formula  space group  system  functional  result
tungsten dioxide  Fddd  -  SOGGA11  DOS within ~0.4 eV of EF 0.299 states/eV per atom
ZnC4H2O4  C2/c  substitutional P impurity at the C site (P(C)) (next to 1 H), doped with 6.25% phosphorus  LDA  net μ_spin per cell 1 μB; maximum atom-resolved spin moment 0.438 μB
Zn2SiGeP4  I-4  -  HSE06  K0 87 GPa
AgCu3Al12  Fmmm  substitutional Pd impurity at the Cu site (Pd(Cu)) (next to 4 Ag and 8 Al), substituted fraction x = 1/6  PET-OMAD-S (machine-learned potential)  substitution energy E_sub -1.4 eV
Cs3La3Te5S  Cm  -  N12-SX  calculated energy band gap 2.4 eV
TaMo3Se8  Pmm2  -  GFN1-xTB (tight binding)  K0 49 GPa
Sc3Ir3BGe2  P31m  -  r2SCAN  DOS within ~0.4 eV of EF 0.284 states/eV per atom
Hf2CrB6  P6/mmm  -  PBEsol  elastic constant C13 120.2 GPa; elastic constant C33 437.3 GPa; elastic constant C44 222.0 GPa; maximum atom-resolved spin moment 1.789 μB; ν_VRH 0.155; aggregate compressional wave velocity VP 7.617 km s⁻¹